DFT-r2SCAN run on BaNbO6Ta (P3, no. 143) finished: electronic permittivity by r2SCAN = 3.81